{"formula": "tantalum nitride", "sg": "No. 187", "case": "WC-type, (0001)[1-100] shear under a constant hydrostatic pressure of 8 GPa, other stress components relaxed, stress and strain relative to the hydrostatic state", "xc": "r²SCAN", "interatomic distance of the most elongated Ta-N neighbor pair at 16.4% applied shear strain [Å]": 2.526, "interatomic distance of the most elongated Ta-N neighbor pair at 17.5% applied shear strain [Å]": 2.567, "interatomic distance of the most elongated Ta-N neighbor pair at 19.2% applied shear strain [Å]": 2.627, "interatomic distance of the most elongated Ta-N neighbor pair at 21% applied shear strain [Å]": 2.689}